Simulation summary

MACE-MPA-0 (machine-learned potential) run on Ir₅Ru₃ (Amm2), Ru_Ir (q = 0) defect (site 3 of 3), 32-site supercell, μ_Ir at the Ir-rich limit finished: E_form = -0.10 eV
PET-OMat-S (machine-learned potential) run on Heusler GaMnCo₂ (Fm3̄m), Mn_Co (q = 0) defect, relative to the pure elements, supercell of 32 atoms finished: E_form = 0.47 eV
MACE-MPA-0 (machine-learned potential) run on B1 ZnO, Oᵢ (q = 0) defect, 32-site supercell, μ_O at the O-rich limit finished: E_form = 1.66 eV
DFT (PBEsol) run on SnSi₆Ge₇ (Cm), Liᵢ (q = 0) defect, relative to the pure elements, supercell of 42 atoms (remark: doubtful: it includes the strain energy of another functional's geometry) finished: E_form = -0.01 eV